First-principles data

OC(O)CHCO on Rh(100) | rev-vdW-DF2 | shortest O-Rh distance (adsorbate O, surface Rh) 2.08 Å | shortest C-Rh distance (adsorbate C, surface Rh) 2.01 Å | maximum O-C bond length within the adsorbate 1.35 Å | longest carbon-carbon bond length in the adsorbate 1.46 Å | C-H bond length of the adsorbed species 1.09 Å